Q: What does r2SCAN+rVV10 give for Td-MoTe2/MoS2 monolayer?
A: The unrelaxed work of separation is 0.274 J/m², the spacing is 3.42 Å, the work function of the contact is 4.72 eV and the change of vacuum level on adding the sheet is 0.128 eV.

Q: What does r2SCAN with HSE06 band edges give for VSi2 on AlGaSb2(110) (remark: this method failed a lab check: a barrier's change between two contacts on one III–V crystal; this method failed a lab check: a barrier's change between two nitrides or other such compounds on Si or Ge)?
A: The electron barrier is 0.227 eV and the hole barrier is 0.621 eV.

Q: What does r2SCAN+rVV10 give for a film of CaFe2O4-type SrY2O4 (100) on trigonal BiPO4 (0001)?
A: The work of separation is 1.73 J/m², the shortest distance across is 2.11 Å and the interface dipole is -2.95 eV.

Q: What does DFT (r2SCAN) give for AuZr on amorphous ZrO2 (remark: a learned potential made the glass; this method failed a lab check: effective work function on HfO₂)?
A: The effective work function is 3.71 eV.

Q: What does r2SCAN+rVV10 give for a film of cubic Xe (111) on α-ThSiO4 (100)?
A: The work of separation is 0.248 J/m², the shortest distance across is 3.43 Å and the interface dipole is -0.233 eV.

Q: What does r2SCAN+rVV10 with HSE06 band edges give for a film of CrB-type NiB (010) on c-BN (100) (remark: this method failed a lab check: a barrier's change between two metals on one substrate)?
A: The electron barrier is 4.26 eV and the hole barrier is 1.53 eV.

Q: What does r2SCAN+rVV10 give for a film of chalcopyrite AgGaTe2 (110) on orthorhombic FeSe2 (001)?
A: The work of separation is 0.684 J/m², the shortest distance across is 2.42 Å and the interface dipole is -0.189 eV.

Task: estimate the r2SCAN+rVV10 with HSE06 band edges result for a film of tetragonal Fe2B (101) on cubic BeS (110) (remark: this method failed a lab check: a barrier's change between two metals on one substrate).
Answer: electron barrier 1.63 eV and hole barrier 2.45 eV

Task: estimate the DFT (r2SCAN) result for MnGa2 [P4/mmm].
Answer: formation energy -0.2 eV/atom

Q: What does r2SCAN with HSE06 band edges give for Ru on InAlAs2 (110) (remark: this method failed a lab check: a barrier's change between two contacts on one III–V crystal; this method failed a lab check: a barrier's change between two nitrides or other such compounds on Si or Ge)?
A: The electron barrier is 0.247 eV and the hole barrier is 1.11 eV.

Q: What does r2SCAN+rVV10 give for a film of cubic HfO2 (111) on cubic SrO (100)?
A: The work of separation is 0.784 J/m², the shortest distance across is 1.93 Å and the interface dipole is 1.67 eV.

Task: estimate the r2SCAN with HSE06 band edges result for Ca on GaSb (110) (remark: this method failed a lab check: a barrier's change between two contacts on one III–V crystal; this method failed a lab check: a barrier's change between two nitrides or other such compounds on Si or Ge).
Answer: electron barrier 0.348 eV and hole barrier 0.189 eV